Formula & Symmetry & System & Theory & Remark & Result & experimental value \\
\hline
trigonal Pb₅HgSe₃Te₃ & P3m1, #156 & - & DFT (PBEsol) & doubtful & mean electronic relative permittivity 31.24; long-wavelength refractive index (mean over directions) 5.590 & - \\
cubic Ba₂OsH₆ & Fm-3m, #225 & - & DFT (PBEsol) & - & mean electronic relative permittivity 4.628; long-wavelength refractive index (mean over directions) 2.151; birefringence (extraordinary less ordinary index) 0.000 & - \\
triclinic ordered RbGaBr₂.₅Cl₀.₅ & P1, #1 & - & r2SCAN meta-GGA & - & mean electronic relative permittivity 2.809; long-wavelength refractive index (mean over directions) 1.676 & - \\
rhombohedral SrPb₃S₄ & R-3m, #166 & - & r2SCAN meta-GGA & doubtful & mean electronic relative permittivity 9.128; long-wavelength refractive index (mean over directions) 3.021 & - \\
monoclinic Sr₂As₂O₂TeSe₂ & C2/m, #12 & - & DFT (PBEsol) & doubtful & mean electronic relative permittivity 14.63; long-wavelength refractive index (mean over directions) 3.825 & - \\
monoclinic KTl₃F₄ & Pm, #6 & - & DFT (PBEsol) & - & mean electronic relative permittivity 3.949; long-wavelength refractive index (mean over directions) 1.987 & - \\
monoclinic ordered AlTe₀.₅S₀.₅ & C2/m, #12 & - & r2SCAN+D3(BJ)-ATM & - & mean electronic relative permittivity 6.064; long-wavelength refractive index (mean over directions) 2.462 & - \\
rhombohedral MgCdZnSe₃ & R3m, #160 & - & DFT (PBEsol) & doubtful & mean electronic relative permittivity 6.505; mean lattice thermal conductivity at 300 K 5.147 W/(m K); lattice thermal conductivity across the c axis at 300 K 5.784 W/(m K); lattice thermal conductivity along the c axis at 300 K 3.874 W/(m K); mean lattice thermal conductivity at 300 K with a single isotope of each element 5.301 W/(m K); long-wavelength refractive index (mean over directions) 2.551 & - \\
tetragonal barium sulfate & I4₁/amd, #141 & - & EV93 & - & mean electronic relative permittivity 2.606; long-wavelength refractive index (mean over directions) 1.614; birefringence (extraordinary less ordinary index) 0.097 & BaSO4 (Pnma): refractive index = 1.64 (pigment); BaSO4 (baryte, Pnma): size of the birefringence = 0.012 (single crystal, at 589 nm) \\
trigonal Hg₂Mg₄S₃Se₃ & P3m1, #156 & - & DFT (PBEsol) & doubtful & mean electronic relative permittivity 6.345; long-wavelength refractive index (mean over directions) 2.519 & - \\
monoclinic Li₄TiSnO₆ & C2/m, #12 & - & r2SCAN meta-GGA & - & mean electronic relative permittivity 3.935; long-wavelength refractive index (mean over directions) 1.984 & - \\
orthorhombic CsLi₂Sb & Pmmn, #59 & - & DFT (PBEsol) & doubtful & mean electronic relative permittivity 6.655; mean lattice thermal conductivity at 300 K 1.090 W/(m K); mean lattice thermal conductivity at 300 K with a single isotope of each element 1.103 W/(m K); long-wavelength refractive index (mean over directions) 2.580 & - \\
tetragonal ordered Rb₀.₅Cs₀.₅Ag₂P & I-4m2, #119 & - & DFT (PBEsol) & doubtful & mean electronic relative permittivity 8.619; long-wavelength refractive index (mean over directions) 2.936 & - \\
trigonal Mg₂Zn₄SeS₄Te & P3, #143 & - & DFT (PBEsol) & - & mean electronic relative permittivity 5.984; long-wavelength refractive index (mean over directions) 2.446; birefringence (extraordinary less ordinary index) -0.026 & - \\
rhombohedral Rb₃K₃Te₂SSe₃ & R3, #146 & - & DFT (PBEsol) & doubtful & mean electronic relative permittivity 3.982; long-wavelength refractive index (mean over directions) 1.996 & - \\
orthorhombic aluminum tetraoxycarbide & Cmc2₁, #36 & +2% [010] uniaxial strain & PBEsol+D3(BJ) & - & mean electronic relative permittivity 3.343; long-wavelength refractive index (mean over directions) 1.829 & unstrained Al4CO4 (orthorhombic): refractive index = 2.01 (at 589 nm, greatest principal value) \\
tetragonal RbLi₂H₃ & I4/mmm, #139 & - & r2SCAN meta-GGA & - & mean electronic relative permittivity 3.144; long-wavelength refractive index (mean over directions) 1.773; birefringence (extraordinary less ordinary index) -0.037 & - \\
monoclinic CdSnSiO₅ & C2/c, #15 & - & DFT (PBEsol) & - & mean electronic relative permittivity 3.834; long-wavelength refractive index (mean over directions) 1.958 & - \\
orthorhombic Cs₂SeF₂Br₃Cl & Fmm2, #42 & - & DFT (PBEsol) & - & mean electronic relative permittivity 3.472; long-wavelength refractive index (mean over directions) 1.863 & - \\
monoclinic Ra₂AsPH₂ & Pm, #6 & - & r2SCAN+D3(BJ) & doubtful & mean electronic relative permittivity 5.783; long-wavelength refractive index (mean over directions) 2.405 & - \\
rhombohedral HgPbCl₆ & R-3, #148 & keeping the HgSnCl₆ lattice & r2SCAN meta-GGA & doubtful & mean electronic relative permittivity 5.356; long-wavelength refractive index (mean over directions) 2.314 & - \\
InGa3S2Se4 & Cm & - & r2SCAN meta-GGA & - & mean electronic relative permittivity 5.070; long-wavelength refractive index (mean over directions) 2.252 & - \\
orthorhombic Cu₃TaS₂Te₂ & Cmm2, #35 & pressurized to 6 GPa & DFT (PBEsol) & doubtful & mean electronic relative permittivity 10.11; long-wavelength refractive index (mean over directions) 3.180 & - \\
tetragonal CuAl₃As₂Se₂ & P-4m2, #115 & - & DFT (PBEsol) & doubtful & mean electronic relative permittivity 9.093; long-wavelength refractive index (mean over directions) 3.015 & - \\
trigonal Mg₂Zn₄SeTe₅ & P3m1, #156 & - & DFT (PBEsol) & doubtful & mean electronic relative permittivity 7.704; mean lattice thermal conductivity at 300 K 4.749 W/(m K); lattice thermal conductivity across the c axis at 300 K 5.260 W/(m K); lattice thermal conductivity along the c axis at 300 K 3.729 W/(m K); mean lattice thermal conductivity at 300 K with a single isotope of each element 4.880 W/(m K); long-wavelength refractive index (mean over directions) 2.776 & - \\
Hg3Al3S3IBr2 & P31m & - & SOGGA & doubtful & mean electronic relative permittivity 9.464; long-wavelength refractive index (mean over directions) 3.076 & - \\
InNbO4 & Pnc2 & - & AK13 & - & mean electronic relative permittivity 4.655; long-wavelength refractive index (mean over directions) 2.158 & - \\
tetragonal ordered Mg₀.₂₅Cd₀.₂₅Zn₀.₅S & I-4, #82 & - & DFT (PBEsol) & - & mean electronic relative permittivity 5.587; long-wavelength refractive index (mean over directions) 2.364; birefringence (extraordinary less ordinary index) -0.009 & - \\
orthorhombic ordered Ga₀.₂₅Al₀.₇₅Sb & Pmm2, #25 & - & DFT (PBEsol) & doubtful & mean electronic relative permittivity 13.20; long-wavelength refractive index (mean over directions) 3.634 & - \\
cubic Be₃HgTe₄ & P-43m, #215 & - & r2SCAN meta-GGA & doubtful & mean electronic relative permittivity 8.161; long-wavelength refractive index (mean over directions) 2.857 & - \\
Zn2Si2P3Sb & C2 & on the lattice of Cd2Si2P3Sb & DFT (PBEsol) & doubtful & mean electronic relative permittivity 13.41; long-wavelength refractive index (mean over directions) 3.662 & - \\
Sc7InO12 & Pm & - & r2SCAN+D3(BJ)-ATM & - & mean electronic relative permittivity 5.082; long-wavelength refractive index (mean over directions) 2.254 & - \\